Computed values

WC gives intermetallic CoIrRu$_{16}$ in C2/m (remark: doubtful: it includes the strain energy of another functional's geometry) an energy of mixing from IrRu8 and CoRu8 in the I4/mmm structure of 2.018 meV/atom.